At the vdW-DF-cx level, the (100) face of AuAl [P4/nmm, tetragonal] (10.6 Å film) shows an electron work function of 4.33 eV.

At the r²SCAN+rVV10 level, a neutral S self-interstitial (S_i) in Pb2CdSn2S5 [C2/m, monoclinic] (30-atom cell, from the pure elements) shows an E_f of 0.86 eV.

At the WC level, CoPTe [P2_1/c, monoclinic] (remark: doubtful: it includes the strain energy of another functional's geometry) shows a formation energy from the elements of -0.41 eV atom⁻¹.

At the DFT (r2SCAN) level, Al5Ge [Cmmm, orthorhombic] shows a lattice parameter a of 4.066 Å, a lattice parameter b of 12.18 Å and a lattice parameter c of 3.940 Å.

According to r²SCAN+rVV10, Mn on the vanadium site (Mn_V) in Sc2VAlO6 [R3, rhombohedral] (1 in 4) has a total spin moment per cell of 10 Bohr magnetons and a maximum local spin moment of 4.002 Bohr magnetons.

At the SOGGA level, a neutral Zn-on-Sc antisite (Zn_Sc) in ScZnRhO4 [Imma, orthorhombic] (28-atom cell, from the pure elements) (remark: doubtful: it includes the strain energy of another functional's geometry) shows an E_f of 5.71 eV.

At the DFT-PBEsol level, a neutral Al-on-Ni antisite (next to 6 Al and 3 Hf) in YHfNi2Al4 [Amm2] (32-atom cell, from the pure elements) shows an E_f of 1.76 eV.

According to PET-OMat-S+D3(BJ) (machine-learned potential), Sn2PtS6 [R-3, rhombohedral] (remark: doubtful: it relaxed to a cell whose proportions differ from the given one's by over 8%) has an average volume per atom of 20.9 Å3/atom.